DFT results

* Cd$_{4}$HgS$_{4}$Te in Cm, (010) facet, 4.2 Å slab: LDA electron affinity (EA) 3.9 eV